DFT results

At the rev-vdW-DF2 level, solid Zr(C14H20OSi2)Br2 (C14H20OSi2 has SMILES C[Si](C)(O[Si](C)(C)[c-]1cccc1)[c-]1cccc1) (molecular solid, P21/c, 4 f.u. per primitive cell) shows a mean Zr-Br bond length of 2.617 Å, a mean Zr-C bond length of 2.520 Å, a shortest intermolecular O-H contact of 2.40 Å, a shortest intermolecular C-H contact of 2.68 Å and a shortest intermolecular Si-H contact of 3.15 Å.